OH adsorbed on Rh(100), surface cell area 1.16 nm²
functional: rev-vdW-DF2
φ (coverage 0.9 nm⁻²): 5.27 eV
average net Bader charge on each adsorbate at 0.9 nm^-2: -0.42 e
φ (coverage 3.4 nm⁻²): 5.16 eV
average net Bader charge on each adsorbate at 3.4 nm^-2: -0.42 e
φ (coverage 6.9 nm⁻²): 4.94 eV
average net Bader charge on each adsorbate at 6.9 nm^-2: -0.42 e

Li-doped Σ9 (114)[1-10] symmetric tilt grain boundary in bcc Mo, solute coverage of one atom per 0.84 nm²
functional: DFT (PBEsol)
remark: the same calculation in r2SCAN missed its lab check
segregation energy at the most stable site, relative to a substitutional site in bulk Mo (negative = favorable segregation): -0.56 eV